Simulation summary

α-cristobalite SiO2(101) with 4.9 single silanols per nm², band of the C-H stretch of CH bonded to two C and O (3 modes per cell) at the reacting site after the step O-H* + Hf(OiPr)4 → O-Hf(OiPr)3* + iPrOH, 1.6 nm² cell
functional: PBEsol
remark: such values missed their lab check in r2SCAN+rVV10; another conformer than in r2SCAN+rVV10; the product may have lower forms
intensity-weighted average harmonic wavenumber: 2895 cm^-1